DFT results

Formula  Symmetry  Method  Result
Si2Y3  P4/mbm  r²SCAN  resistivity at 300 K of a square wire 8 nm wide in r2SCAN, with any correction for spin-orbit coupling 110.2 μΩ cm; Drude lifetime of the electrons at 300 K in r2SCAN, with any correction for spin-orbit coupling 6.9 fs; phonon-limited resistivity at 77 K by Ziman's formula in r2SCAN, with any correction for spin-orbit coupling 13.73 μΩ cm; plasma energy in r2SCAN, with any correction for spin-orbit coupling 2.74 eV; rise of the phonon-limited resistivity with temperature at 300 K in r2SCAN, with any correction for spin-orbit coupling 0.371 % per K; ratio of the highest to the lowest resistivity by direction 1.28
Sc3InN2  P63/mmc  r²SCAN  resistivity at 300 K of a square wire 8 nm wide in r2SCAN, with any correction for spin-orbit coupling 21.3 μΩ cm; Drude lifetime of the electrons at 300 K in r2SCAN, with any correction for spin-orbit coupling 16.5 fs; phonon-limited resistivity at 77 K by Ziman's formula 2.28 μΩ cm; plasma energy in r2SCAN, with any correction for spin-orbit coupling 4.11 eV; rise of the phonon-limited resistivity with temperature at 300 K in r2SCAN, with any correction for spin-orbit coupling 0.406 % per K; ratio of the highest to the lowest resistivity by direction in r2SCAN, with any correction for spin-orbit coupling 15.70